Calculated properties

When the ZrCl₄ adsorption complex on clean Ir(111) (intact molecule, surface coverage 0.98 nm^-2) is calculated with r²SCAN+rVV10, the shortest Zr(adsorbate)-Ir(surface) bond length is 2.52 angstrom, the shortest Cl(adsorbate)-Ir(surface) bond length is 2.45 angstrom and the largest Δr(Zr–Cl) upon adsorption is 0.220 angstrom.